Simulation summary

According to r2SCAN+rVV10, trigonal ReNbSe2Te2 (P3m1, no. 156) has a density of 8.006 g/cm³, a mean distance to the nearest neighbour of 2.624 Å, a lattice constant a of 3.541 Å, a lattice constant c of 13.22 Å and a mean distance from the Re site to its 6 nearest neighbours of 2.611 Å. According to r2SCAN meta-GGA, hexagonal AlNi6Hf (P-6m2, no. 187) has a density of 9.772 g/cm³, a mean distance to the nearest neighbour of 2.494 Å, a lattice constant a of 5.150 Å, a lattice constant c of 4.125 Å and a mean distance from the Al site to its 12 nearest neighbours of 2.565 Å. According to r2SCAN meta-GGA, KNaPbHgCl6 (R3) has a density of 3.900 g/cm³, a mean distance to the nearest neighbour of 2.758 Å, a lattice constant a of 7.243 Å, a lattice constant c of 19.19 Å, a mean distance from K to its 6 nearest neighbours of 3.131 Å and a mean distance from Na to its 6 nearest neighbours of 2.852 Å. At the r2SCAN meta-GGA level, rhombohedral Zn3Hg2S3Se2 (R3m, no. 160) shows a density of 6.082 g/cm³, a mean distance to the nearest neighbour of 2.409 Å, a lattice constant a of 4.007 Å, a lattice constant c of 50.17 Å and a mean distance from the Hg site to its 4 nearest neighbours of 2.580 Å. At the r2SCAN meta-GGA level, orthorhombic PtNa2S2 (Immm, no. 71) shows a density of 5.094 g/cm³, a mean distance to the nearest neighbour of 2.604 Å, a lattice constant a of 3.526 Å, a lattice constant b of 6.703 Å, a lattice constant c of 8.419 Å and a mean distance from the Na site to its 17 nearest neighbours of 3.390 Å. According to r2SCAN meta-GGA, HfO2 (C2/m) has a density of 8.033 g/cm³, a mean distance to the nearest neighbour of 2.048 Å, a lattice constant c of 5.678 Å, a β of the conventional cell of 121.3 ° and a mean distance from the Hf site to its 6 nearest neighbours of 2.089 Å. Measurements on HfO2 (phase not stated) find a density of 10.108 g/cm³ (X-ray diffraction). At the DFT (PBEsol) level, LuSbSe (I4/mmm) shows a density of 8.780 g/cm³, a mean distance to the nearest neighbour of 2.833 Å, a lattice constant a of 4.051 Å, a lattice constant c of 17.32 Å and a mean distance from the Lu site to its 9 nearest neighbours of 3.080 Å. At the r2SCAN meta-GGA level, trigonal ZrCu2As2 (P-3m1, no. 164) shows a density of 7.140 g/cm³, a mean distance to the nearest neighbour of 2.465 Å, a lattice constant a of 3.946 Å, a lattice constant c of 6.350 Å and a mean distance from the Zr site to its 6 nearest neighbours of 2.772 Å.